Formula & System & Method & Remark & IR intensity increase ΔI per cell, as one line of the same peak height [km/mol] \\
\hline
hydroxylated monoclinic HfO$_2$($\bar{1}$11) with terminal and bridging OH densities of 2.3 and 2.3 nm⁻² respectively & gain peak (mostly the O-H stretch of hydrogen-bonded OH bonded to two Hf; the lower in wavenumber of 2 such) in the infrared difference spectrum (after less before, reacting groups only, field normal to the surface, 20 cm-1 line width) of the step O-H* + O-Hf(OH)3* → (O)2Hf(OH)2* + H2O (earlier: HfCl4 binds at O-H and loses Cl as HCl, then H2O replaces the grafted group's Cl with OH, releasing HCl (three times)), simulation cell of 1.3 nm² & r2SCAN+rVV10 & not checked against measurements; the product may have lower forms & 28 \\
adsorbate-free Rh(111) & gain peak (mostly the antisymmetric C-H stretch of CH3 bonded to Si; the lower in wavenumber of 2 such) in the infrared difference spectrum (after less before, reacting groups only, field normal to the surface, 20 cm-1 line width) of the step SiMe3(NMe2) → SiMe3* + NMe2*, simulation cell of 1.0 nm² & r2SCAN+rVV10 & not checked against measurements; the product may have lower forms & 8.3 \\
(101)-oriented alpha-cristobalite SiO$_2$ with 4.9 Q3 Si-OH surface sites per nm² & gain peak (mostly the O-H stretch of weakly hydrogen-bonded OH bonded to Hf and Si) in the infrared difference spectrum (after less before, reacting groups only, field normal to the surface, 20 cm-1 line width) of the step B-O-H* + Hf(NMe2)4 → B-O-Hf(NMe2)3* + HNMe2 (earlier: BCl3 binds at O-H and loses Cl as HCl, then H2O replaces the grafted group's Cl with OH, releasing HCl (twice)), simulation cell of 1.6 nm² & r2SCAN+rVV10 & not checked against measurements; the product may have lower forms & 27 \\
bare GaN(10-10) & gain peak (mostly the antisymmetric C-H stretch of CH3 bonded to N; the 3rd highest in wavenumber of 3 such) in the infrared difference spectrum (after less before, reacting groups only, field normal to the surface, 20 cm-1 line width) of the step Hf(NMe2)4 → Hf(NMe2)3* + NMe2*, 1.0 nm² cell & r2SCAN+rVV10 & not checked against measurements; the product may have lower forms & 46 \\
otherwise H-covered Si(111) & gain peak (mostly the symmetric B-H stretch of BH2 bonded to Si) in the infrared difference spectrum (after less before, reacting groups only, field normal to the surface, 20 cm-1 line width) of the step BH3(g) → BH2* + H* (at two neighbouring top atoms (bare Si and bare Si)), 1.2 nm² cell & r2SCAN+rVV10 & not checked against measurements; the product may have lower forms & 28 \\